DFT results

rock-salt tantalum carbide
functional: MACE-MPA-0 (machine-learned potential)
formation energy per atom: -0.64 eV atom⁻¹
measured: formation enthalpy -144.1 kJ/mol, or -0.7467 eV/atom (298 K)

SrCaWMoO8 [I-4, #82]
functional: DFT-LDA
remark: doubtful: it includes the strain energy of another functional's geometry
formation energy per atom: -2.94 eV atom⁻¹

InB3As2Sb2 [R3m, #160]
functional: DFT-LDA
formation energy per atom: 0.31 eV atom⁻¹

HfRhPtIn [I-4m2, #119]
functional: vdW-DF-cx
remark: doubtful: it includes the strain energy of another functional's geometry
formation energy per atom: -0.76 eV atom⁻¹

Zr3NiN [Cmcm, #63]
functional: optPBE-vdW
formation energy per atom: -1.04 eV atom⁻¹

CaO4Br2 [Ccce]
functional: BLYP+D3(BJ)
formation energy per atom: -1.02 eV atom⁻¹

In3Sc2Os [P4/mmm, #123]
functional: SevenNet-0 (machine-learned potential)
formation energy per atom: -0.35 eV atom⁻¹

LaAu3Cu2 [P6/mmm, #191]
functional: HSE06 hybrid DFT
remark: doubtful: it includes the strain energy of another functional's geometry
formation energy per atom: -0.39 eV atom⁻¹

Y2Pd4AlGa3 [Amm2]
functional: DFT (PBEsol)
formation energy per atom: -0.81 eV atom⁻¹

Ga3Al2As4Sb [Imm2, #44]
functional: r2SCAN meta-GGA
formation energy per atom: -0.45 eV atom⁻¹

Zn2La2CuAgP4 [Cm]
functional: DFT (PBEsol)
formation energy per atom: -0.77 eV atom⁻¹

CrNbC2 [Pmm2, #25]
functional: HSE06 hybrid DFT
formation energy per atom: 0.29 eV atom⁻¹

Pt2CuLi [Pmmm, #47]
functional: MACE-MPA-0 (machine-learned potential)
formation energy per atom: -0.32 eV atom⁻¹

Pb2GeSn [P3m1, #156]
functional: vdW-DF3-opt1
formation energy per atom: 0.26 eV atom⁻¹

Hf3TiRh4As4 [P-43m, #215]
functional: PET-OMat-S (machine-learned potential)
formation energy per atom: -0.92 eV atom⁻¹

Sc2S2Se [Immm, #71]
functional: DFT (PBEsol)
formation energy per atom: -1.89 eV atom⁻¹